PET-OMat-S (machine-learned potential) gives cubic Ta₄CoRu₇Al₄ (P4̄3m) a transverse speed of sound in a polycrystal of 3.190 km/s and an elastic Debye temperature of 432.9 K.
DFT-PBEsol predicts that the neutral O vacancy (2-fold site) in glaserite-type K₃NaMo₂O₈ (P3̄m1) (pure-element reservoirs, 42-atom supercell) has a formation energy of 4.9 eV.
DFT (r2SCAN) predicts that orthorhombic Cu₂HgSnTe₄ (Fmm2) has a volume of 30 Å³ per atom.
DFT (r2SCAN) predicts that the rhombohedral Mg₄Au₂In(101̄1) surface (R3̄m) (d_slab = 11.9 Å) has a work function of 3.8 eV.
TASK gives the (100) surface of InAlO3 (Pnma) (10.5 Å film) an electron affinity of 3.4 eV.
hybrid DFT (HSE06) predicts that HfZn3Al2Ga (C2/m) has a bulk modulus of 83 GPa.
hybrid DFT (HSE06) gives the rhombohedral RbTlI₂(101̄0) surface (R3̄m) (d_slab = 7.2 Å) a surface energy of 0.2 J/m².
DFT (r2SCAN) predicts that a neutral Al vacancy (next to 6 Al and 6 Ti) in Ti4WAl2C3 (R3m) (40-atom cell) has a mean outward shift of the defect site's first shell of neighbours of 0.002 Å and a largest shift of a host atom of 0.034 Å.
DFT-PBEsol predicts that a neutral Ti antisite on the Ta site in trigonal Ba₃Ta₂TiO₉ (P3̄m1) (pure-element reservoirs, 45-atom supercell) has a formation energy of -1.4 eV.
EAM (force field) predicts that the (101) surface of TaW4Mo5 (P4/mmm) (9.3 Å film) has a surface energy of 2.7 J/m².
DFT (r2SCAN) gives a neutral Nb vacancy in Nb3C2 (R-3c) (40-atom cell) a density of states within about 0.4 eV of the Fermi level of 0.399 states/eV per atom.
hybrid DFT (HSE06) gives a substitutional W impurity at the Ta site in rhombohedral SrTa₃O₆ (R3m) (substitution level 1/15) (remark: doubtful: the cell isn't fully relaxed) a density of states within about 0.4 eV of the Fermi level of 0.261 states/eV per atom.
hybrid DFT (HSE06) predicts that a substitutional I impurity at the Br site (site 2 of 2) in monoclinic Pb₄AsSbBr₂ (P2/m) (substitution level 1/8) has a calculated gap between filled and empty levels of 0.000 eV.
mTASK gives a substitutional Se impurity at the O site (next to 2 Mo) in tetragonal La₂Mo₂O₇ (I4₁/amd) (substitution level 1/28) a density of states within about 0.4 eV of the Fermi level of 0.204 states/eV per atom, a spin polarisation near the Fermi level of 100 %, a net spin moment of the cell of 16 μB and a largest spin moment on one atom of 2.066 μB.
DFT (r2SCAN) predicts that the orthorhombic La₂IrPd(010) surface (Amm2) (d_slab = 5.9 Å) has a surface energy of 1.2 J/m².
hybrid DFT (HSE06) gives the hexagonal MoCo₅(101̄0) surface (P6̄2m) (d_slab = 15.1 Å) (remark: doubtful) a work function of 4.5 eV.